DFT results

Ga2AlPS3 (space group Cm) by PBEsol (remark: without LO-TO splitting) => maximum zone-center phonon frequency (no LO-TO splitting) 499 cm⁻¹
BaGe4O9 (space group P321), -0.8% biaxial strain in the (11-20) plane by MACE-MPA-0 (machine-learned potential) => elastic strain energy 0.893 meV atom⁻¹, average in-plane stress (σxx + σyy)/2 (tensile > 0) -1.301 GPa
okayamalite (Ca₂B₂SiO₇), [100] axis strained by +2%, remaining dimensions unchanged by r2SCAN (remark: doubtful) => hole eff. mass (directional harmonic avg.) 6.466 m_0
Co₂Ni₅SiGe₃ (space group P3m1) by MACE-MPA-0 (machine-learned potential) => B0 162 GPa